Q: What does r2SCAN give for NaMnGeO4 [Cmcm]?
A: The largest spin moment on one atom is 3.770 μB.